We ran DFT (r2SCAN) on 237Np Mössbauer spectroscopy of tetragonal RhNpO4 [I41md] and found that its isomer shift against NpAl2 (Np) is -35 mm/s.
We ran DFT (r2SCAN) on tetragonal Mn3GeC [I4/mcm] and found that its log moment slope with log volume is 1.43 and its hydrostatic bulk modulus is 141 GPa.
When monoclinic Ba3Au4P2 [C2/m] is calculated with r2SCAN+rVV10, the elastic constant (C44) is 30.8 GPa, the elastic constant (C55) is 34.2 GPa, the elastic constant (C66) is 29.1 GPa, the elastic constant (C15) is -7.6 GPa, the elastic constant (C25) is -7.3 GPa and the elastic constant (C35) is -9.5 GPa.
We ran DFT (r2SCAN) on Zr3In7 [C2/m] and found that its mean Bader charge (Zr) is 1.08 e and its mean Bader charge (In) is -0.46 e.
We ran DFT (r2SCAN) on monoclinic NaAgV2O4F4 [P2/c] and found that its hydrostatic bulk modulus is 58.5 GPa.
When rhombohedral LiMn3(HSeO3)6(SeO3)2 [R-3] is calculated with hybrid DFT (HSE06), the calculated band gap is 3.3 eV.
When Zr4W2Ga3C3 [C2/c] is calculated with DFT (r2SCAN), the volume is 15 Å³/atom.
When trigonal RbNiCrCl6 [P312] is calculated with r2SCAN+U+rVV10 shifted to the HSE06 gap, the refractive index at long wavelengths is 1.76, the electronic permittivity is 3.11, the refractive index at 589 nm is 1.80, the birefringence at long wavelengths is 0.033, the birefringence at 589 nm is 0.041 and the Abbe number is 26.
When LaCr4N4 [I4/m] is calculated with DFT (r2SCAN), the quadrupole coupling size (Cr) is 11.3 MHz, the highest NQR line (Cr) is 5.69 MHz, the field gradient Vzz (N) is -0.81 ×10²¹ V/m², the field gradient's asymmetry (N) is 0.58, the quadrupole coupling size (N) is 0.403 MHz and the highest NQR line (N) is 0.360 MHz.
We ran DFT (r2SCAN) on TiTa6Nb5 [Immm] and found that its absorption of a small sphere in water (400 to 700 nm) is 17 μm²/μm³ and its absorption of a small sphere in water (700 to 1350 nm) is 3.6 μm²/μm³.
We ran DFT (r2SCAN) on tetragonal V7Ir [I4/mmm] and found that its resistivity times mean free path along worst axis is 12.7 ×10⁻¹⁶ Ω m².
We ran hybrid DFT (HSE06) on orthorhombic Tl5SbO5 [Cmc21] and found that its calculated band gap is 2.1 eV.
When Pd4Pt7In [P-1] is calculated with DFT (r2SCAN), the formation energy is -0.1 eV/atom.
When Cu4Au2Ga [Cmmm] is calculated with DFT (r2SCAN), the volume is 14 Å³/atom.
When orthorhombic SrCdGe [Pnma] is calculated with DFT (r2SCAN), the sunlight absorbed by an opaque piece is 49 %, the daylight through a 10 nm film is 16 %, the width of hyperbolic range is 0.00 eV and the mean interband ε2 from 800 to 2500 nm is 11.
When monoclinic Sr3Ga4Sn2 [C2/m] is calculated with DFT (r2SCAN), the mean Bader basin volume (Sr) is 21.2 Å³, the mean Bader basin volume (Ga) is 27.4 Å³ and the mean Bader basin volume (Sn) is 38.0 Å³.
We ran r2SCAN+rVV10 on CaY6Te8 [Fm-3m] and found that its mean Bader charge (Ca) is 1.42 e, its mean Bader charge (Y) is 1.71 e and its mean Bader charge (Te) is -1.46 e.
When monoclinic Y2GeO5 (yttrium oxyorthogermanate) [P21/c] is calculated with r2SCAN with spin–orbit coupling, the valence spin splitting is 0.00 meV, the valence spin splitting coefficient α is 0.00 eV Å, the conduction spin splitting is 0.00 meV and the conduction spin splitting coefficient α is 0.00 eV Å.
We ran DFT (r2SCAN) on La3B2N3 [P2/m] and found that its elastic constant (C44) is 57.7 GPa, its elastic constant (C55) is 68.2 GPa, its elastic constant (C66) is 85.5 GPa, its elastic constant (C15) is -19.5 GPa, its elastic constant (C25) is -1.0 GPa and its elastic constant (C35) is -20.6 GPa.
When tetragonal Li7CrN4 [P42/nmc] is calculated with hybrid DFT (HSE06), the calculated least direct gap is 1.77 eV.
We ran DFT (r2SCAN) on hexagonal MgCu2Al [P63/mmc] and found that its mean Bader basin volume (Mg) is 5.8 Å³, its mean Bader basin volume (Cu) is 20.9 Å³ and its mean Bader basin volume (Al) is 11.2 Å³.
We ran DFT (r2SCAN) on orthorhombic Ti2Sn [Cmcm] and found that its states at the Fermi level is 0.67 per eV per atom.
We ran r2SCAN+U+rVV10 on tetragonal CsTl2CuBr5 [I422] and found that its energy above hull is 22 meV/atom, its density is 5.79 g/cm³ and its formation energy with spin-orbit coupling is -0.997 eV/atom.
When triclinic As2I4 (diarsenic tetraiodide) [P-1] is calculated with hybrid DFT (HSE06), the calculated least direct gap is 2.34 eV, the calculated band gap with spin-orbit coupling is 1.98 eV and the calculated least direct gap with spin-orbit coupling is 2.26 eV.
When hexagonal Ca3IrAl3Si2 [P-62m] is calculated with DFT (r2SCAN), the nearest neighbours (Ir–Al) is 2.69 Å, the nearest neighbours (Al–Si) is 2.71 Å and the nearest neighbours (Ca–Ir) is 2.91 Å.
We ran DFT (r2SCAN) on YAg2GaS4 [P1] and found that its elastic constant (C45) is 2.9 GPa, its elastic constant (C46) is 0.4 GPa and its elastic constant (C56) is -0.5 GPa.
When hexagonal TiRhPt [P63/mmc] is calculated with DFT (r2SCAN), the states at the Fermi level is 0.62 per eV per atom.
We ran DFT (r2SCAN) on monoclinic Cu2HfTe2Se [C2/m] and found that its energy above hull is 32 meV/atom, its cohesive energy is 4.19 eV/atom, its density is 7.31 g/cm³ and its formation energy with spin-orbit coupling is -0.647 eV/atom.
When Na3Tl3CdCl8 [R-3m] is calculated with r2SCAN+rVV10, the volume is 28 Å³/atom.
When orthorhombic KMnCl3 (potassium manganese chloride) [Pnma] is calculated with r2SCAN+U, the electron density of states mass is 2.8 m_e, the effective density of conduction states at 300 K is 1.2e+20 per cm³, the distance to the next conduction band of its spin is 0.12 eV, the hole mass is 11 m_e, the hole density of states mass is 8.3 m_e and the effective density of valence states at 300 K is 6e+20 per cm³.
We ran DFT (r2SCAN) on tetragonal ScNbRu2 [P4/mmm] and found that its interband ε2 (0.5 eV) is 32, its interband ε2 (0.75 eV) is 31, its interband ε2 (1 eV) is 25, its interband ε2 (1.25 eV) is 22, its interband ε2 (1.5 eV) is 20 and its interband ε2 (2 eV) is 33.
We ran DFT (r2SCAN) on orthorhombic Sr3Pd3Al8 [Immm] and found that its elastic constant (C11) is 139 GPa, its elastic constant (C12) is 42.0 GPa, its elastic constant (C13) is 43.9 GPa, its elastic constant (C22) is 47.6 GPa, its elastic constant (C23) is 10.5 GPa and its elastic constant (C33) is 151 GPa.